Relaxed structures from a DFT study of a Si dangling bond (backed by two Si and one O) near the interface of Al2O3 on Si(001)

They can include metastable forms and reference structures, such as a clean host or a free molecule. Learned potentials proposed many of the starting structures, and made any amorphous part.

A reaction's end (Al54H6O94Si104), relaxed in r2SCAN:
258
Lattice="10.8885 0 0 0 10.8885 0 0.0498 0.3116 31.9149" pbc="T T T"
O 1.366 4.341 0.125
O 3.992 7.052 0.152
Si 8.332 2.589 0.546
Si 5.092 5.907 0.546
Si 6.008 10.399 0.51
Si 0.129 5.368 0.567
Si 7.746 8.754 0.641
Si 10.677 0.474 0.665
Si 2.982 8.199 0.746
Si 2.489 3.352 0.801
Si 6.833 1.345 1.842
Si 6.781 6.983 1.848
Si 9.497 4.183 1.894
Si 1.322 6.973 1.875
Si 9.484 9.728 1.888
Si 1.413 1.584 1.95
Si 4.269 9.669 1.984
Si 4.096 4.399 2.067
Si 2.822 0.177 3.226
Si 5.485 2.841 3.178
Si 8.164 5.608 3.191
Si 10.886 8.351 3.212
Si 10.867 2.883 3.322
Si 8.179 0.152 3.353
Si 2.669 5.696 3.374
Si 5.512 8.285 3.375
Si 4.126 1.544 4.617
Si 6.822 4.231 4.567
Si 9.525 6.976 4.584
Si 1.396 9.708 4.566
Si 9.541 1.522 4.685
Si 1.351 4.256 4.67
Si 4.082 6.996 4.705
Si 6.854 9.655 4.713
Si 0.045 0.151 5.976
Si 5.467 0.169 6.003
Si 2.742 2.883 5.985
Si 8.172 2.908 5.992
Si 5.46 5.578 5.969
Si 10.881 5.631 5.992
Si 8.213 8.299 6.03
Si 2.723 8.372 6.004
Si 4.105 4.238 7.339
Si 9.585 9.683 7.35
Si 1.387 1.513 7.353
Si 6.83 1.533 7.363
Si 9.536 4.26 7.357
Si 6.821 6.934 7.354
Si 1.377 6.984 7.353
Si 4.092 9.705 7.367
Si 2.733 0.157 8.729
Si 8.215 0.158 8.7
Si 5.458 2.895 8.708
Si 10.9 2.877 8.703
Si 2.754 5.606 8.693
Si 8.185 5.601 8.73
Si 0.034 8.339 8.723
Si 5.461 8.317 8.703
Si 1.384 4.243 10.044
Si 6.85 9.677 10.05
Si 4.104 1.524 10.051
Si 9.553 1.514 10.099
Si 6.829 4.235 10.081
Si 4.116 6.947 10.08
Si 9.549 6.992 10.063
Si 1.377 9.683 10.107
Si 5.505 0.185 11.375
Si 2.728 2.859 11.398
Si 0.025 5.623 11.382
Si 2.743 8.299 11.434
Si 8.194 8.328 11.45
Si 10.9 0.146 11.487
Si 8.159 2.862 11.452
Si 5.517 5.617 11.453
Si 4.147 4.181 12.706
Si 9.524 4.295 12.72
Si 4.168 9.691 12.682
Si 1.39 1.524 12.818
Si 6.816 1.485 12.849
Si 1.365 6.937 12.795
Si 6.889 6.969 12.865
Si 9.506 9.684 12.864
Si 2.806 5.521 14.018
Si 10.829 2.944 14.067
Si 5.513 8.425 14.111
Si 2.84 10.993 14.07
Si 5.434 2.862 14.179
Si 8.256 5.571 14.241
Si 10.862 8.278 14.18
Si 8.135 0.147 14.288
Si 4.135 6.973 15.266
Si 1.432 4.189 15.374
Si 1.422 9.676 15.381
Si 9.486 1.657 15.528
Si 4.089 1.468 15.569
Si 6.812 4.192 15.551
Si 9.585 6.938 15.695
Si 6.753 9.678 15.729
Si 0.445 0.605 16.427
Si 2.15 2.28 16.581
Si 2.661 8.138 16.626
Si 5.669 5.901 16.653
Si 0.508 5.803 16.767
Si 7.961 8.092 17.034
Si 5.582 0.426 17.107
Si 7.947 2.722 17.052
O 1.561 7.017 17.172
O 6.839 6.896 17.296
O 6.957 1.378 17.518
H 4.867 5.364 17.77
O 3.599 8.715 17.795
H 0.127 0.314 17.852
O 2.205 2.348 18.242
O 0.425 5.028 18.207
O 8.514 8.746 18.397
O 8.298 3.341 18.478
O 5.187 0.364 18.743
Al 1.064 3.622 19.25
Al 1.614 0.843 19.285
O 1.508 10.018 19.263
Al 7.024 0.873 19.418
Al 3.75 8.256 19.452
O 8.787 0.6 19.604
O 2.508 4.668 19.582
O 5.452 7.614 19.583
O 0.343 2.046 19.672
O 5.424 4.695 19.816
Al 1.176 6.042 19.752
O 7.936 5.605 19.854
Al 8.656 9.624 19.936
Al 6.272 6.149 20.019
O 2.266 7.465 20
O 10.707 7.201 20.086
Al 7.649 3.769 20.152
O 6.593 2.29 20.314
Al 0.874 8.774 20.348
O 6.917 10.151 20.324
Al 4.432 11.079 20.428
O 2.885 1.029 20.518
Al 9.841 1.589 20.628
Al 3.911 4.42 20.567
O 0.288 4.674 20.576
Al 9.143 6.614 20.701
O 4.294 9.381 20.708
O 10.189 9.622 20.795
Al 6.038 8.689 20.976
O 8.104 8.094 21.082
O 9.087 3.121 21.167
O 4.139 3.018 21.605
O 6.118 6.62 21.769
O 5.243 0.72 21.918
O 10.645 0.925 22.032
O 6.944 4.051 22.042
O 3.423 5.48 22.004
Al 2.809 1.908 22.056
Al 5.858 2.495 22.058
O 1.399 9.208 22.103
Al 10.467 4.415 22.153
O 9.106 5.672 22.229
O 1.533 3.123 22.376
Al 10.661 10.03 22.506
Al 4.67 6.455 22.743
O 6.239 9.125 22.737
O 7.38 1.662 22.904
Al 8.234 8.432 22.882
Al 6.693 10.92 22.888
Al 8.344 3.108 22.97
Al 2.191 4.641 22.991
O 0.738 5.601 23.059
Al 7.242 5.564 23.09
O 10.022 8.295 23.173
O 8.383 10.211 23.212
O 2.189 0.897 23.339
O 4.002 7.951 23.251
Al 2.454 8.768 23.399
Al 0.438 1.776 23.534
O 10.088 3.147 23.457
O 5.294 2.737 23.93
O 7.676 7.134 23.944
O 5.507 5.56 23.976
Al 0.041 6.989 23.951
O 10.759 10.825 24.23
O 7.97 4.338 24.299
Al 5.009 9.173 24.26
O 2.993 4.136 24.456
O 5.779 10.82 24.491
O 1.492 7.842 24.571
Al 4.763 4.201 24.703
O 3.251 9.769 24.687
Al 9.145 10.485 24.808
Al 2.211 0.437 25.091
Al 5.128 1.427 25.059
O 1.077 2.028 25.326
O 10.279 6.152 25.361
Al 8.891 5.057 25.58
Al 7.415 7.668 25.631
O 5.725 8.274 25.629
O 3.504 1.579 25.684
O 8.565 9.04 25.656
Al 2.36 3.122 25.893
O 8.576 0.606 26.154
Al 2.016 8.425 26.201
O 7.732 6.085 26.427
O 1.484 10.207 26.414
O 5.944 2.052 26.502
O 4.512 4.333 26.479
O 1.859 4.854 26.636
O 3.489 7.417 26.74
O 9.882 4.226 26.809
Al 0.281 5.738 26.938
Al 3.419 5.687 27.067
Al 7.387 1.374 27.151
O 0.825 7.508 27.186
Al 8.267 9.747 27.318
Al 5.205 8.079 27.395
O 7.28 8.282 27.645
Al 4.755 2.824 27.651
Al 0.455 10.893 27.711
O 2.81 2.84 27.787
O 9.975 9.736 27.888
Al 9.675 2.989 27.995
O 7.968 2.648 28.168
Al 7.629 6.582 28.151
O 7.111 10.877 28.194
O 10.614 1.534 28.322
O 5.678 6.524 28.256
O 4.728 9.367 28.399
O 9.449 6.885 28.501
Al 10.646 8.148 28.459
O 4.54 1.285 28.64
O 0.511 5.232 28.704
Al 1.92 4.186 28.791
O 3.33 5.29 28.843
O 1.796 10.955 28.915
O 5.604 3.757 28.956
Al 5.521 10.72 29.048
Al 2.817 1.505 29.138
O 7.957 5.233 29.294
Al 5.011 5.384 29.413
Al 7.295 3.635 29.518
Al 9.813 5.422 29.622
O 9.87 3.522 29.691
O 1.623 2.767 29.89
O 0.497 8.628 29.885
Al 10.869 2.102 30.145
Al 1.383 9.97 30.36
O 5.631 10.907 30.839
O 3.29 1.057 30.906
O 0.369 0.462 31.022
H 4.198 0.623 30.981
O 5.501 5.539 31.049
O 7.497 3.155 31.153
O 10.218 6.061 31.185
H 8.202 8.694 31.168
H 3.302 1.88 31.439
O 2.525 9.478 31.505
H 3.425 3.257 31.582
O 9.755 2.012 31.903

A reaction's end (Al54H6O94Si104), relaxed in r2SCAN:
258
Lattice="10.8885 0 0 0 10.8885 0 0.0498 0.3116 31.9149" pbc="T T T"
O 1.474 4.155 0.07
O 4.087 7.12 0.17
Si 8.322 2.576 0.543
Si 0.263 5.238 0.526
Si 5.133 5.912 0.531
Si 6.002 10.386 0.511
Si 2.569 3.041 0.593
Si 7.732 8.719 0.63
Si 10.654 0.443 0.656
Si 3.038 8.239 0.754
Si 1.395 6.904 1.811
Si 6.872 1.295 1.852
Si 1.413 1.494 1.943
Si 9.563 4.134 1.867
Si 4.128 4.235 1.879
Si 6.822 6.937 1.853
Si 9.497 9.659 1.855
Si 4.315 9.654 2.03
Si 5.52 2.795 3.143
Si 2.834 0.125 3.24
Si 8.222 5.558 3.169
Si 0.039 8.273 3.158
Si 8.22 0.088 3.341
Si 0.011 2.824 3.309
Si 2.727 5.559 3.256
Si 5.551 8.228 3.38
Si 6.863 4.178 4.535
Si 1.418 9.629 4.545
Si 4.152 1.51 4.597
Si 1.39 4.205 4.632
Si 4.112 6.883 4.639
Si 9.566 6.931 4.563
Si 9.577 1.458 4.671
Si 6.888 9.607 4.708
Si 5.501 5.519 5.944
Si 0.078 0.086 5.961
Si 5.491 0.126 5.982
Si 2.772 2.843 5.969
Si 8.201 2.849 5.968
Si 0.033 5.581 5.963
Si 2.755 8.276 5.953
Si 8.253 8.252 6.017
Si 1.417 1.463 7.33
Si 6.854 1.487 7.348
Si 4.138 4.194 7.324
Si 9.566 4.211 7.328
Si 1.405 6.931 7.337
Si 6.851 6.886 7.332
Si 4.115 9.637 7.323
Si 9.613 9.637 7.343
Si 2.762 0.099 8.699
Si 8.239 0.116 8.688
Si 0.038 2.83 8.68
Si 5.484 2.851 8.695
Si 2.784 5.562 8.68
Si 8.216 5.554 8.707
Si 0.064 8.293 8.71
Si 5.488 8.272 8.679
Si 4.125 1.475 10.03
Si 1.407 4.201 10.026
Si 9.571 6.95 10.048
Si 6.868 9.637 10.034
Si 9.574 1.478 10.085
Si 6.853 4.198 10.066
Si 4.139 6.913 10.066
Si 1.401 9.645 10.093
Si 5.526 0.148 11.364
Si 2.749 2.818 11.38
Si 8.181 2.829 11.441
Si 0.049 5.585 11.369
Si 5.54 5.584 11.44
Si 2.767 8.266 11.423
Si 8.215 8.292 11.434
Si 0.033 0.112 11.473
Si 4.162 4.15 12.691
Si 9.543 4.266 12.71
Si 4.185 9.662 12.678
Si 1.405 1.495 12.808
Si 6.832 1.456 12.839
Si 1.383 6.907 12.785
Si 6.905 6.942 12.855
Si 9.521 9.657 12.851
Si 2.824 5.493 14.011
Si 10.845 2.918 14.061
Si 5.531 8.399 14.108
Si 2.855 10.97 14.064
Si 5.449 2.838 14.168
Si 8.275 5.55 14.23
Si 10.877 8.253 14.168
Si 8.151 11.012 14.283
Si 4.148 6.951 15.264
Si 1.439 4.173 15.371
Si 1.431 9.657 15.372
Si 9.497 1.639 15.528
Si 6.825 4.177 15.536
Si 4.095 1.455 15.564
Si 9.594 6.925 15.691
Si 6.761 9.666 15.729
Si 0.456 0.587 16.426
Si 2.155 2.268 16.581
Si 5.686 5.885 16.65
Si 2.67 8.122 16.618
Si 0.514 5.791 16.763
Si 7.951 2.718 17.049
Si 7.969 8.085 17.038
Si 5.584 0.421 17.106
O 1.572 7.001 17.167
O 6.85 6.884 17.298
O 6.96 1.374 17.518
H 4.892 5.336 17.766
O 3.596 8.712 17.79
H 0.138 0.299 17.853
O 2.196 2.35 18.244
O 0.421 5.029 18.21
O 8.519 8.744 18.402
O 8.281 3.352 18.475
O 5.174 0.382 18.74
Al 1.614 0.853 19.297
Al 1.061 3.628 19.256
O 1.517 10.028 19.276
Al 7.018 0.894 19.419
Al 3.738 8.274 19.453
O 8.78 0.622 19.61
O 2.502 4.676 19.59
O 5.444 7.633 19.585
O 0.342 2.053 19.689
O 5.415 4.713 19.83
Al 1.166 6.052 19.756
O 7.924 5.626 19.862
Al 8.649 9.643 19.934
Al 6.26 6.17 20.025
O 2.257 7.477 20.004
O 10.698 7.214 20.096
Al 7.634 3.788 20.15
O 6.58 2.308 20.319
O 6.906 10.168 20.308
Al 4.429 0.209 20.43
Al 0.866 8.789 20.356
O 2.883 1.05 20.53
Al 9.83 1.609 20.64
Al 3.902 4.438 20.58
O 0.284 4.682 20.582
Al 9.126 6.644 20.707
O 4.286 9.4 20.709
O 10.182 9.648 20.798
Al 6.032 8.714 20.976
O 8.089 8.123 21.09
O 9.071 3.143 21.168
O 4.131 3.041 21.626
O 6.104 6.647 21.776
O 5.234 0.74 21.925
O 3.409 5.503 22.014
O 10.616 0.948 22.061
Al 2.812 1.917 22.076
Al 5.849 2.515 22.068
O 6.929 4.076 22.052
O 1.386 9.229 22.108
Al 10.444 4.449 22.153
O 9.09 5.703 22.236
O 1.531 3.131 22.4
Al 10.65 10.05 22.518
Al 4.652 6.488 22.748
O 6.234 9.154 22.742
O 7.364 1.69 22.916
Al 8.209 8.467 22.895
Al 6.676 10.948 22.919
Al 8.326 3.137 22.978
Al 2.178 4.66 23.001
O 0.727 5.625 23.053
Al 7.221 5.595 23.099
O 10.002 8.323 23.168
O 3.985 7.989 23.255
O 8.369 10.242 23.252
O 2.179 0.91 23.357
Al 2.429 8.791 23.412
Al 0.435 1.826 23.533
O 10.071 3.186 23.456
Al 10.909 7.014 23.937
O 5.275 2.752 23.96
O 5.487 5.59 23.979
O 7.661 7.165 23.96
O 7.942 4.368 24.311
Al 4.981 9.198 24.275
O 10.778 10.826 24.261
O 2.978 4.17 24.475
O 5.726 10.847 24.497
O 1.466 7.862 24.573
Al 4.754 4.228 24.713
O 3.197 9.771 24.735
Al 9.154 10.502 24.843
Al 2.143 0.455 25.12
Al 5.071 1.443 25.089
O 1.044 2.074 25.329
O 10.258 6.169 25.338
Al 8.864 5.088 25.587
Al 7.407 7.712 25.65
O 5.711 8.309 25.635
O 3.447 1.594 25.703
O 8.58 9.059 25.692
Al 2.351 3.139 25.902
O 8.518 0.624 26.162
Al 2.006 8.471 26.2
O 4.523 4.374 26.486
O 7.744 6.139 26.459
O 1.48 10.247 26.505
O 5.864 2.034 26.557
O 1.858 4.881 26.665
O 3.47 7.465 26.746
O 9.878 4.244 26.785
Al 0.272 5.77 26.892
Al 3.441 5.734 27.062
O 0.781 7.537 27.148
Al 7.342 1.398 27.173
Al 8.244 9.809 27.347
Al 5.193 8.158 27.409
Al 4.746 2.877 27.707
O 7.241 8.347 27.652
O 2.829 2.912 27.816
Al 0.495 10.924 27.834
O 9.956 9.802 27.916
Al 9.651 3.012 27.973
O 7.937 2.707 28.128
O 5.655 6.589 28.246
Al 7.608 6.658 28.18
O 7.074 10.927 28.238
O 10.561 1.546 28.354
Al 10.634 8.208 28.427
O 4.692 9.46 28.388
O 9.399 7.005 28.601
Al 1.871 4.286 28.729
O 0.444 5.302 28.663
O 4.512 1.405 28.838
O 3.33 5.329 28.83
O 5.631 3.822 28.957
O 1.895 11.137 29.026
Al 5.468 10.787 29.128
Al 2.816 1.751 29.279
O 7.938 5.3 29.309
Al 5.013 5.434 29.396
Al 7.326 3.682 29.524
Al 9.782 5.475 29.621
O 9.776 3.564 29.674
O 0.637 8.75 29.748
O 1.471 2.885 29.824
Al 10.778 2.141 30.154
H 1.775 7.075 30.435
Al 1.473 10.051 30.378
H 2.32 6.632 30.681
O 5.68 10.927 30.87
O 0.394 0.489 31.024
O 5.534 5.595 31.014
O 3.431 2.507 31.194
O 7.464 3.177 31.168
O 10.326 6.004 31.182
H 8.185 8.656 31.155
H 4.371 2.34 31.367
O 2.595 9.613 31.564
O 9.733 1.987 31.868

A reaction's end (Al54H6O94Si104), relaxed in r2SCAN:
258
Lattice="10.8885 0 0 0 10.8885 0 0.0498 0.3116 31.9149" pbc="T T T"
O 1.266 4.187 0.115
O 3.99 7.07 0.112
Si 5.069 5.903 0.533
Si 6.006 10.37 0.526
Si 8.376 2.582 0.571
Si 0.129 5.311 0.571
Si 10.679 0.452 0.685
Si 3.008 8.238 0.723
Si 7.714 8.698 0.66
Si 2.384 3.136 0.756
Si 6.846 1.308 1.838
Si 1.342 6.952 1.819
Si 9.496 4.17 1.936
Si 4.042 4.279 1.921
Si 6.746 6.946 1.878
Si 9.473 9.683 1.868
Si 4.274 9.662 2.013
Si 1.33 1.527 2.074
Si 5.469 2.811 3.133
Si 8.132 5.575 3.214
Si 10.888 8.305 3.183
Si 2.8 0.131 3.266
Si 8.196 0.127 3.349
Si 2.684 5.626 3.289
Si 10.816 2.857 3.394
Si 5.499 8.261 3.399
Si 4.124 1.524 4.609
Si 6.787 4.182 4.565
Si 9.519 6.949 4.576
Si 1.379 9.65 4.576
Si 9.508 1.482 4.731
Si 1.353 4.245 4.658
Si 4.061 6.931 4.677
Si 6.857 9.638 4.711
Si 0.039 0.112 5.988
Si 5.46 0.146 5.998
Si 2.738 2.864 5.976
Si 8.132 2.871 6.01
Si 5.445 5.543 5.966
Si 10.876 5.606 5.986
Si 2.71 8.309 5.996
Si 8.211 8.275 6.027
Si 1.385 1.487 7.346
Si 4.093 4.212 7.345
Si 9.523 4.23 7.347
Si 6.812 6.906 7.343
Si 4.082 9.664 7.347
Si 6.804 1.502 7.383
Si 1.361 6.95 7.363
Si 9.574 9.654 7.36
Si 2.73 0.125 8.718
Si 8.204 0.131 8.707
Si 10.89 2.849 8.694
Si 5.439 2.871 8.72
Si 2.742 5.576 8.699
Si 8.177 5.576 8.723
Si 0.024 8.313 8.73
Si 5.453 8.29 8.694
Si 1.37 4.215 10.044
Si 4.089 1.493 10.053
Si 9.545 1.492 10.098
Si 6.821 4.214 10.08
Si 4.107 6.925 10.077
Si 9.536 6.966 10.065
Si 6.837 9.649 10.051
Si 1.37 9.663 10.105
Si 5.496 0.162 11.377
Si 2.714 2.833 11.398
Si 10.904 5.6 11.383
Si 2.737 8.279 11.432
Si 10.894 0.126 11.486
Si 8.153 2.842 11.451
Si 5.511 5.598 11.452
Si 8.184 8.306 11.45
Si 4.137 4.161 12.7
Si 9.515 4.276 12.722
Si 4.159 9.671 12.684
Si 1.38 1.504 12.823
Si 6.81 1.466 12.848
Si 1.356 6.919 12.794
Si 6.879 6.951 12.867
Si 9.498 9.665 12.863
Si 2.801 5.506 14.015
Si 10.822 2.929 14.069
Si 5.506 8.409 14.113
Si 2.832 10.974 14.072
Si 5.427 2.847 14.172
Si 8.25 5.558 14.241
Si 10.855 8.262 14.181
Si 8.132 11.02 14.29
Si 4.127 6.959 15.268
Si 1.425 4.18 15.374
Si 1.411 9.662 15.384
Si 9.482 1.645 15.533
Si 6.801 4.182 15.543
Si 4.085 1.454 15.565
Si 9.579 6.924 15.701
Si 6.747 9.665 15.73
Si 0.443 0.597 16.433
Si 2.149 2.272 16.575
Si 2.655 8.128 16.626
Si 5.663 5.891 16.653
Si 0.506 5.793 16.771
Si 7.939 2.723 17.043
Si 7.954 8.082 17.041
Si 5.58 0.418 17.102
O 1.559 7.006 17.188
O 6.833 6.881 17.311
O 6.955 1.375 17.515
H 4.859 5.354 17.769
O 3.595 8.717 17.788
H 0.135 0.315 17.863
O 2.211 2.349 18.238
O 0.428 5.021 18.216
O 8.506 8.743 18.405
O 8.274 3.35 18.47
O 5.189 0.366 18.742
Al 1.093 3.623 19.247
Al 1.628 0.85 19.285
O 1.531 10.024 19.273
Al 7.028 0.889 19.407
Al 3.749 8.278 19.449
O 8.792 0.616 19.597
O 2.539 4.675 19.564
O 5.453 7.636 19.576
O 0.36 2.053 19.684
Al 1.192 6.048 19.738
O 5.463 4.699 19.82
O 7.947 5.628 19.845
Al 8.66 9.643 19.931
Al 6.285 6.176 19.994
O 2.275 7.473 20.003
Al 7.626 3.791 20.138
O 10.717 7.206 20.08
O 6.59 2.295 20.319
Al 0.881 8.78 20.345
O 6.919 10.173 20.328
Al 4.45 0.201 20.426
O 2.907 1.049 20.51
Al 9.839 1.613 20.62
Al 3.937 4.43 20.557
O 0.338 4.675 20.59
Al 9.143 6.647 20.687
O 4.299 9.394 20.714
O 10.196 9.636 20.79
Al 6.044 8.704 20.975
O 9.082 3.148 21.148
O 8.108 8.121 21.08
O 4.159 3.041 21.617
O 6.129 6.644 21.753
O 5.236 0.737 21.934
O 10.623 0.942 22.039
O 6.949 4.068 22.047
O 3.435 5.498 21.989
Al 2.848 1.904 22.059
Al 5.87 2.507 22.063
Al 10.458 4.456 22.14
O 1.404 9.214 22.098
O 9.109 5.705 22.217
O 1.568 3.113 22.398
Al 10.672 10.045 22.503
Al 4.68 6.476 22.727
O 6.249 9.143 22.739
O 7.388 1.679 22.903
Al 8.239 8.457 22.879
Al 6.696 10.937 22.901
Al 8.35 3.128 22.959
Al 2.203 4.655 22.974
O 0.747 5.614 23.056
Al 7.254 5.587 23.082
O 4.012 7.97 23.247
O 10.027 8.314 23.167
O 8.385 10.229 23.241
O 2.192 0.877 23.313
O 10.096 3.184 23.43
Al 2.458 8.774 23.393
Al 0.458 1.825 23.493
Al 0.05 7.008 23.939
O 7.688 7.156 23.941
O 5.316 2.749 23.96
O 5.522 5.587 23.96
O 10.791 10.819 24.239
O 7.986 4.363 24.298
Al 5.012 9.184 24.265
O 3.018 4.177 24.449
O 5.766 10.833 24.495
O 1.5 7.849 24.564
Al 4.793 4.229 24.7
O 3.229 9.753 24.72
Al 9.173 10.485 24.826
Al 2.162 0.439 25.066
Al 5.105 1.43 25.074
O 1.066 2.071 25.282
O 10.293 6.18 25.354
O 3.469 1.568 25.645
Al 8.91 5.081 25.58
Al 7.433 7.691 25.626
O 5.745 8.297 25.629
O 8.595 9.047 25.687
Al 2.367 3.141 25.835
O 8.572 0.605 26.169
Al 2.05 8.464 26.18
O 7.758 6.117 26.431
O 1.476 10.241 26.435
O 4.572 4.376 26.474
O 5.895 2.014 26.558
O 1.891 4.893 26.648
O 3.512 7.453 26.737
O 9.922 4.248 26.795
Al 0.306 5.787 26.923
Al 3.476 5.725 27.058
Al 7.384 1.38 27.163
O 0.847 7.553 27.173
Al 8.264 9.775 27.345
Al 5.227 8.132 27.403
O 2.845 2.882 27.681
Al 4.792 2.895 27.685
O 7.272 8.319 27.664
Al 0.451 10.884 27.742
O 9.972 9.752 27.933
Al 9.719 2.996 27.965
O 8.005 2.676 28.124
O 5.686 6.562 28.246
Al 7.649 6.626 28.152
O 7.093 10.91 28.225
O 10.636 1.534 28.32
O 4.711 9.449 28.357
O 9.471 6.93 28.502
Al 10.681 8.169 28.466
Al 1.937 4.244 28.723
O 0.531 5.287 28.695
O 4.488 1.379 28.814
O 3.38 5.285 28.828
Al 2.748 1.581 28.936
O 5.693 3.806 28.937
O 1.84 10.979 28.934
Al 5.492 10.755 29.118
O 7.999 5.277 29.276
Al 5.058 5.413 29.416
Al 7.388 3.674 29.485
Al 9.839 5.457 29.617
O 9.897 3.542 29.658
O 1.641 2.766 29.765
O 0.576 8.642 29.877
Al 10.884 2.129 30.167
Al 1.427 9.99 30.381
O 5.717 10.902 30.855
O 0.445 0.499 31.041
O 5.575 5.605 31.03
O 7.598 3.233 31.14
H 5.105 1.804 31.164
O 10.223 6.051 31.194
H 8.171 8.623 31.189
H 2.947 2.677 31.547
H 5.963 3.005 31.526
O 2.628 9.62 31.511
O 5.084 2.621 31.685
O 9.781 2.004 31.882
